Simulation summary

Calculations on Cs₂TeSe₂ (space group #36) with r2SCAN+rVV10, for one domain at 0 K yield an absolute c-axis piezoelectric strain coefficient d33 of 12.3 pC/N.

With r2SCAN with the coupling to phonons, we obtain for Li2ZnAl (space group F-43m) a γ (r2SCAN) of 2.86 mJ/(mol K²).